{"compound": "cubic PbCs4Ge3Br12", "space_group": "Im-3m, No. 229", "method": "r2SCAN+rVV10", "centre of gravity of the occupied Ge 4s states with respect to the top of the valence band [eV]": -7.43, "4p-projected electron count per Ge site in the occupied bands": 1.7, "4p-projected electron count per Br site in the occupied bands": 5.5, "centre of gravity of the occupied Br 4p states with respect to the top of the valence band [eV]": -3.26}